crystal & space group & system & functional & result \\
\hline
Au1 Pd1 Sr4 & C2/c, monoclinic & - & r2SCAN+rVV10 & plasma frequency 2.82 eV; rms Fermi velocity 4.19 ×10⁵ m/s; resistivity times mean free path 28.0 ×10⁻¹⁶ Ω m²; lowest plasma frequency 2.23 eV; highest plasma frequency 3.16 eV; resistivity times mean free path along best axis 23.6 ×10⁻¹⁶ Ω m² \\
Mg2Ag6Zn3 & C2/m & - & r²SCAN & nearest neighbours (Ag–Zn) 2.63 Å; nearest neighbours (Mg–Zn) 2.73 Å \\
Al1 Ba1 Ir1 & Pnma, orthorhombic & - & r²SCAN & mean Bader basin volume (Ba) 27.5 Å³; mean Bader basin volume (Ir) 38.5 Å³; mean Bader basin volume (Al) 11.7 Å³ \\
Ca1 Cu2 O3 & Pmmn, orthorhombic & - & r²SCAN & hole mass (along a) 0.41 m_e; hole mass (along b) 11 m_e; hole mass (along c) 24 m_e \\
K4 Np3 O12 Rb1 & Im$\bar{3}$m, cubic & - & r²SCAN & electron density of states mass 29 m_e; effective density of conduction states at 300 K 4e+21 per cm³; distance to the next conduction band of its spin 0.45 eV; hole density of states mass 31 m_e; effective density of valence states at 300 K 4.2e+21 per cm³; distance to the next valence band of its spin 0.60 eV \\
Nb4Ni5Sn5 & I-4 & - & r²SCAN & mean Bader charge (Nb) 1.16 e; mean Bader charge (Ni) -0.94 e; mean Bader charge (Sn) 0.01 e \\
La1 Mg1 Si1 & P4/nmm, tetragonal & - & r²SCAN & states at the Fermi level 0.28 per eV per atom \\
PdPt3Ga2 & Pmc21 & - & r²SCAN & electrons per atom (filled shells, Ga 4p) 2.2; band centre from the Fermi level (filled shells, Ga 4p) -4.52 eV \\
Au1 Ba1 Ge2 Si1 Sr1 & Fmmm, orthorhombic & - & r²SCAN & nearest neighbours (Ge–Si) 2.44 Å; nearest neighbours (Au–Si) 2.49 Å; nearest neighbours (Sr–Si) 3.42 Å; nearest neighbours (Ba–Au) 3.45 Å \\
Al1 Y4 & I4/m, tetragonal & - & r²SCAN & plasma frequency 1.96 eV; rms Fermi velocity 2.39 ×10⁵ m/s; resistivity times mean free path 32.8 ×10⁻¹⁶ Ω m²; lowest plasma frequency 1.64 eV; highest plasma frequency 2.48 eV; resistivity times mean free path along best axis 21.0 ×10⁻¹⁶ Ω m² \\
1T-VSeS & P3m1 & - & r2SCAN+rVV10 & mean Bader charge (V) 1.49 e; mean Bader charge (Se) -0.64 e; mean Bader charge (S) -0.85 e \\
manganese(III) fluoride & P4$_{2}$/mnm, tetragonal & - & r2SCAN+U & electron density of states mass 27 m_e; effective density of conduction states at 300 K 3.5e+21 per cm³; distance to the next conduction band of its spin 0.00 eV; hole mass 2.0 m_e; hole density of states mass 3.3 m_e; effective density of valence states at 300 K 1.5e+20 per cm³ \\
delafossite TlYbSe$_{2}$ & - & - & r2SCAN+rVV10 & mean Bader basin volume (Tl) 29.3 Å³; mean Bader basin volume (Yb) 15.5 Å³; mean Bader basin volume (Se) 32.8 Å³ \\
Al1 Ni1 Y1 & P$\bar{6}$2m, hexagonal & - & r²SCAN & resistivity times mean free path along worst axis 17.3 ×10⁻¹⁶ Ω m² \\
Ag2 Ba1 Sb2 Sn1 & P$\bar{3}$m1, trigonal & 121Sb Mössbauer parameters & r2SCAN+rVV10 & isomer shift against InSb (Sb) 0.07 mm/s; quadrupole coupling (Sb) 2.79 mm/s; field gradient Vzz (Sb) -6.37 ×10²¹ V/m²; field gradient's asymmetry (Sb) 0.00 \\
magnesium metavanadate & C2/c, monoclinic & - & r²SCAN & bulk over shear modulus 1.77; longitudinal sound speed 5.87 km/s; transverse sound speed 3.33 km/s; mean sound speed 3.70 km/s; Debye temperature 463 K; minimum lattice thermal conductivity 1.2 W/(m K) \\